First-principles data

bare NiAl(110) surface, surface Ni atom (bonded to 6 Al and 3 Ni, and to O of the adsorbate; 0.2 Å below the adsorbate-free surface's top heavy atom; one of 2 alike) beside intact adsorbed O3, coverage 1.08 per nm²
functional: RPBE ΔSCF on r²SCAN+rVV10 geometries
remark: its lab check passed, but had no case like this; at best metastable, as a reacted form is lower
Ni 2p3/2 XPS peak position on a Fermi-referenced binding-energy scale calibrated with one measured line: 852.49 eV
nickel 2p3/2 core-electron binding energy shift (ΔCEBE) from the same level in the substrate: -0.38 eV